DFT results

We ran GAM on monoclinic Ge₂HfTi (P2/m) and found that its volume is 16.8 Å3/atom.

When cubic CuGaRhTi (F-43m) is calculated with PBEsol, the DOS near EF (about ±0.2 eV) is 0.806 states/eV per atom and the Fermi velocity averaged over the Fermi surface is 2.805 10⁵ m/s.

When tetragonal Rh₂TaZn (I4/mmm) is calculated with r2SCAN+D3(BJ)+SOC, the DOS near EF (about ±0.2 eV) is 0.295 states/eV per atom and the Fermi velocity averaged over the Fermi surface is 6.605 10⁵ m/s.

We ran r2SCAN on trigonal Al₂IrPt₂ (P-3m1) and found that its volume is 15.1 Å3/atom.